At the r²SCAN level, AlNiLa (space group C2/m) shows a shortest Ni–X distance (X in the first shell) of 2.469 Å and a longest Ni bond length in the first coordination shell of 2.804 Å.
At the GGA-PBEsol level, CuNi3Co4 (space group P2/m) shows a shortest Ni–X distance (X in the first shell) of 2.424 Å and a longest Ni bond length in the first coordination shell of 2.493 Å.
At the r²SCAN level, Pd6MnNiS8 (space group P2/m) shows a shortest Ni–X distance (X in the first shell) of 2.206 Å and a longest Ni bond length in the first coordination shell of 2.206 Å.
According to r²SCAN, Ti2Ni2SiGe (space group P21/m) has a shortest Ni–X distance (X in the first shell) of 2.284 Å and a longest Ni bond length in the first coordination shell of 2.986 Å.
According to GGA-PBEsol, FeCoPd4Ni10 (space group C2/m) has a shortest Ni–X distance (X in the first shell) of 2.423 Å and a longest Ni bond length in the first coordination shell of 2.619 Å.
At the GGA-PBEsol level, Ni7Co2Fe3 (space group C2) shows a shortest Ni–X distance (X in the first shell) of 2.452 Å and a longest Ni bond length in the first coordination shell of 2.479 Å.
At the r²SCAN level, NiCo2Fe3Mn6 (space group Cm) shows a shortest Ni–X distance (X in the first shell) of 2.411 Å and a longest Ni bond length in the first coordination shell of 2.474 Å.
According to r²SCAN, Ni2Pt5Co2Pd (space group P2/m) has a shortest Ni–X distance (X in the first shell) of 2.635 Å and a longest Ni bond length in the first coordination shell of 2.778 Å.
According to r²SCAN, NiCoFe5 (space group Cm) has a shortest Ni–X distance (X in the first shell) of 2.467 Å and a longest Ni bond length in the first coordination shell of 2.882 Å.
According to r²SCAN, In4Ag5Ni (space group C2/m) has a shortest Ni–X distance (X in the first shell) of 2.585 Å and a longest Ni bond length in the first coordination shell of 2.788 Å.
According to r²SCAN, NiPd2Ti5Si8 (space group Pm) has a shortest Ni–X distance (X in the first shell) of 2.421 Å and a longest Ni bond length in the first coordination shell of 2.479 Å.
According to r²SCAN, PtNiCo2Hf4 (space group Pm) has a shortest Ni–X distance (X in the first shell) of 2.651 Å and a longest Ni bond length in the first coordination shell of 2.719 Å.
According to GGA-PBEsol, Ni3Pt2Co2 (space group C2/m) has a shortest Ni–X distance (X in the first shell) of 2.534 Å and a longest Ni bond length in the first coordination shell of 2.601 Å.
According to r²SCAN, PtNi2IrSc2 (space group C2/c) has a shortest Ni–X distance (X in the first shell) of 2.390 Å and a longest Ni bond length in the first coordination shell of 3.048 Å.
At the r²SCAN level, Ni3HfSi4 (space group Pm) shows a shortest Ni–X distance (X in the first shell) of 2.261 Å and a longest Ni bond length in the first coordination shell of 2.553 Å.
At the r²SCAN level, Cu6Ni (space group C2/m) shows a shortest Ni–X distance (X in the first shell) of 2.493 Å and a longest Ni bond length in the first coordination shell of 2.525 Å.